Compound & Space group & Functional & dE_g/dT near 300 K (fixed lattice, r2SCAN phonons) [meV/K] \\
\hline
AcTaO4 & I41/a & r2SCAN & -1.440 \\
SrHf(BO$_3$)$_2$ & R$\bar{3}$, rhombohedral & r2SCAN & -1.059 \\